Simulation summary

compound  functional  remark  adatom adsorption energy at the lower step edge, referenced to the isolated atom (negative if bound) [eV]
single Cu adatom at an A-type step on Cu(111) with Ta in every other edge site  RPBE  the same calculation in r2SCAN+rVV10 missed its lab check on metal adatoms; the added element's arrangement is assumed  -3.096